Calculated properties

formula  case  method  remark  enthalpy of reaction at 298 K [eV]
reaction Ir(C2H4)2(acac)(g) + 5/2 H2(g) → Ir(s) + 2 C2H4(g) + 2 CO(g) + 3 CH4(g)  acac: acetylacetonate  ωB97M-V with measured sublimation enthalpies  this method missed its lab check  -1.12